According to HSE06, a pair made of the O vacancy and Ba replacing Hf in monoclinic HfO2 (P21/c) (q = -3, S = 1/2, 3-fold coordinated O site with a mean Hf–O distance of 2.08 Å, approximate C1 symmetry) has a N↑ − N↓ summed over all Ba atoms of 0.02 electrons, a N↑ − N↓ summed over all Hf atoms of 0.64 electrons and a N↑ − N↓ summed over all O atoms of 0.33 electrons.